1. vapor-phase ligand metathesis of GaF3 with SiH(CH3)3 giving GaHF2 and SiF(CH3)3: transition-state theory with Eckart tunneling on ωB97M-V//ωB97X-D3(BJ) (remark: not checked against measurements; overstated, as the saddle lies below the reactants) common logarithm of the limiting high-pressure reaction probability per collision at 100 °C -2.2, common logarithm of the limiting high-pressure reaction probability per collision at 200 °C -2.8, common logarithm of the limiting high-pressure reaction probability per collision at 300 °C -3.2, common logarithm of the limiting high-pressure reaction probability per collision at 400 °C -3.5
2. V_N–O pair near the Al2SiO5/GaN(0001) heterointerface, 1.5 Å into the GaN from interface 1, the Ga face, (0001), of GaN against Al2SiO5: HSE06 (remark: one site in one model; shallow levels aren't counted) charge state with the lowest formation energy at every Fermi level in the GaN gap 1 e
3. a single Zr adatom on bare NiSi(010), in the setting Pnma, whose b is the shortest axis: r2SCAN+rVV10 (remark: this method missed its lab check on metal adatoms; the thin slab distorts; the surface is metastable, as it has a lower form; one such structure, met by chance) ΔE_ads relative to the free atom, after incorporation into or rearrangement of the surface -7.192 eV
4. bare Si0.5Ge0.5(100), with buckled dimers (p(2×2)), surface Si atom (bonded to 3 Ge, and to O of the adsorbate; 1.6 Å below the adsorbate-free surface's top heavy atom) beside reacted N2O (split into N2 (with no bond to the surface) and O (on Si)), coverage 0.82 per nm²: r2SCAN on r2SCAN+rVV10 geometries (remark: one random arrangement of the alloy; other products may be lower) Bader effective charge of silicon in the ground state 1.06 e, Si Bader charge (core-hole state, incl. hole charge) 0.36 e